r2SCAN gives zinc-blende cadmium telluride (space group F-43m) (uniaxial strain ε = +1.6% along [110]) an elastic strain energy of 1.088 meV atom⁻¹ and a uniaxial tensile stress (negative in compression) of 0.618 GPa.

rSCAN gives cubic NbCoSi (space group F-43m) (uniaxial strain ε = +4.5% along [111]) an elastic strain energy of 24.37 meV atom⁻¹ and a uniaxial tensile stress (negative in compression) of 11.80 GPa.

SCAN+rVV10 gives HfTiS4 (space group P-3m1) (+1.2% biaxial strain in the (0001) plane) an elastic strain energy of 2.878 meV atom⁻¹ and a mean in-plane stress σ_∥ (positive = tensile) of 1.993 GPa.

GFN1-xTB (tight binding) gives tetragonal ordered Ge₀.₁₂₅Si₀.₈₇₅ (space group I-42m) (+3% biaxial strain parallel to (001), zero out-of-plane strain) an elastic strain energy of 20.34 meV atom⁻¹ and a mean in-plane stress σ_∥ (positive = tensile) of 4.354 GPa.